According to DFT (PBEsol), Ruddlesden-Popper Ba2SnO4 (I4/mmm) (+1.5% uniaxial strain along [100]) has an energy relative to the unstrained cell of 1.654 meV/atom and a uniaxial stress, positive in tension of 2.315 GPa.
At the rev-vdW-DF2 level, BaGaAlSe₄ (P4/nbm) ((001) in-plane biaxial strain of +1.5%, no out-of-plane cell relaxation) shows an energy relative to the unstrained cell of 2.572 meV/atom and a mean in-plane stress, positive in tension of 0.910 GPa.
At the DFT (PBEsol) level, SiGe (P6₃mc) (ε_biax = -0.5% in the (101̄0) plane) shows an energy relative to the unstrained cell of 0.625 meV/atom and a mean in-plane stress, positive in tension of -0.950 GPa.
At the rVV10 level, AcF2I (P-3m1) (-2.4% uniaxial strain along [1-100], other dimensions held) shows an energy relative to the unstrained cell of 4.990 meV/atom and a uniaxial stress, positive in tension of -2.821 GPa.
At the BLYP level, zinc-blende CdSe (F-43m) (-3% biaxial strain in the (110) plane) shows an energy relative to the unstrained cell of 12.25 meV/atom and a mean in-plane stress, positive in tension of -2.103 GPa.
At the SevenNet-l3i5 (machine-learned potential) level, zinc-blende aluminum nitride ((001) in-plane biaxial strain of +2%, no out-of-plane cell relaxation) shows an energy relative to the unstrained cell of 11.50 meV/atom and a mean in-plane stress, positive in tension of 8.300 GPa.
At the MACE-MPA-0 (machine-learned potential) level, Ta4Nb3 (P6/mmm) (-3.6% biaxial strain in the (0001) plane, other dimensions held) shows an energy relative to the unstrained cell of 85.33 meV/atom and a mean in-plane stress, positive in tension of -22.03 GPa.
At the DFT (PBEsol) level, K₂Li₄LaAcAs₄ (C2/m) (ε_biax = +0.5% in the (001) plane) shows an energy relative to the unstrained cell of 0.259 meV/atom and a mean in-plane stress, positive in tension of 0.333 GPa.
At the WC level, LiScPtSi (F-43m) (-1% biaxial strain in the (001) plane) shows an energy relative to the unstrained cell of 1.626 meV/atom and a mean in-plane stress, positive in tension of -1.727 GPa.
At the r2SCAN meta-GGA level, GaAlS2Se (Cm) (-2.4% uniaxial strain along [010]) shows an energy relative to the unstrained cell of 4.530 meV/atom and a uniaxial stress, positive in tension of -2.594 GPa.
At the r2SCAN+SOC level, KRbLaYTe₄ (P2/m) (ε_biax = -0.8% in the (001) plane) shows an energy relative to the unstrained cell of 0.884 meV/atom and a mean in-plane stress, positive in tension of -0.461 GPa.
According to r2SCAN+D3(BJ), wurtzite-derived zinc silicon nitride (ε_biax = +1% in the (001) plane) has an energy relative to the unstrained cell of 3.043 meV/atom and a mean in-plane stress, positive in tension of 4.717 GPa.